LAK on r2SCAN geometries predicts that an O atom (bonded to 2 In and 1 Ga at 1.82 to 2.19 Å) in non-crystalline In–Ga–Zn oxide with [In]:[Ga]:[Zn] = 3:2:1 (quenched sample no. 7, free of defects) (remark: such values missed their lab check; a learned potential made the glass) has a ¹⁷O quadrupole coupling constant (C_Q) of 3.50 MHz.

transition-state theory on rev-vdW-DF2//r2SCAN+rVV10 predicts that the reaction GeCl2(g) + H* → GeHCl2* (insertion in a surface bond) at a surface Ge atom on Ge(111):H (periodic surface cell, 1.25 nm²) (remark: not checked against measurements) has a log10 of the number of barrier crossings per second per free site from the gas at 1 Torr, 300 °C of -4.5, a log10 of the number of barrier crossings per second per free site from the gas at 1 Torr, 400 °C of -3.6, a log10 of the number of barrier crossings per second per free site from the gas at 1 Torr, 500 °C of -2.9, a lg(k/s⁻¹), adsorbed state → TS, at 300 °C of 3.0, a lg(k/s⁻¹), adsorbed state → TS, at 400 °C of 4.3 and a lg(k/s⁻¹), adsorbed state → TS, at 500 °C of 5.4.

HSE06 predicts that a near-interface V_O at the 4H-SiC(1-100)/SiO2 interface (a-SiO2 side, 1.3 Å from interface 1, site with 2 Si nearest neighbors) (remark: one site in one model; its rebonding leaves an atom further out short of a bond; not converged with the cell's size; this method missed its lab check) has a Hubbard U of the defect level, U_eff, with q = +1 as the middle charge state of -1.78 eV.

PBE0-D3(BJ) on r2SCAN+rVV10 geometries gives the reaction Hf-O + H2S → Hf-SH + H-O of one molecule with one Hf-O bond in a-HfSiO4 (at one representative 2.07 Å Hf–O bond, attacked Hf coordinated by 6 O, leaving O by 1 Si and 2 Hf at 100° and 141° to that bond) (remark: a learned potential made the glass; the attacked bond doesn't fully break) a calculated gamma-point energy gap of the simulation cell at the TS geometry of 5.06 eV and a calculated Γ-point band gap of the product supercell of 6.08 eV.

HSE06 gives N on O's site next to Sc on Zr's site in monoclinic ZrO2 (space group P21/c) (charge -1, spin 1/2, on the O site with 4 Zr at a mean 2.21 Å, about C1 symmetry, nucleus: O with 3 Zr at 2.13 to 2.25 Å and 1 Sc at 2.20 Å, 2.75 Å from the atom with the most spin) (remark: this charge is never the stable one) an integrated p spin density inside the atomic PAW sphere of 0.024 electrons.

r2SCAN ΔSCF gives a Ga atom (with a share of the trapped electrons; neighbours O at 1.95, 1.97, 1.99 and 2.04 Å; nearest metal Ga at 2.44 Å; 2.59 Å from the defect) at interstitial H (charge -1; as a hydroxyl; nearest metals Ga at 2.4 Å, Ga at 2.6 Å, Ga at 3.0 Å, Ga at 3.4 Å and Ga at 3.4 Å) in amorphous Ga2O3 (remark: not checked against measurements; a learned potential made the glass; metals trap two of the electrons; includes a lasting rearrangement of the glass; without the cell's charged background, about 0.2 eV higher per unit of positive charge) a Ga 2p core-level binding energy shift relative to the Ga average in the defect-free film of -0.29 eV.

r2SCAN+rVV10 with PBEsol's Born charges and ε∞ gives BaZrO3 (perovskite) with vacancy concentrations of 1/8 V_Ba and 1/8 V_O per formula unit (putative ground state (lowest found), stress-free, Amm2, pseudocubic a ≤ b ≤ c, single domain at 0 K, constant-strain (clamped) response) (remark: not checked against measurements) a dielectric constant along c between fields of ±1 MV/cm of 36.0, an induced polarisation along the c axis at 1 MV/cm of 3.10 μC/cm2 and a stored energy density ∫E dP from 0 to 1 MV/cm along c of 1.54 J/cm³.

PBEsol on HSE06 geometries gives tungsten on the hafnium site neighboring an oxygen interstitial in ZrHfO4 (space group No. 7) (polar orthorhombic phase, Hf and Zr in alternate (001) planes, charge +1, spin 1/2, about C1 symmetry, nucleus: O with 1 W at 2.04 Å, 2 Zr at 2.15 to 2.34 Å and 1 Hf at 2.49 Å, 2.57 Å from the atom with the most spin) (remark: this charge is never the stable one) an isotropic hyperfine interaction with the oxygen-17 nucleus of -3.34 MHz, an A_dip(¹⁷O) (A∥ = A_iso + 2A_dip) of -3.36 MHz, an eQV_zz/h at the ¹⁷O nucleus of -2.53 MHz and a site spin magnetisation (Voronoi-cell integration) of 0.017 electrons.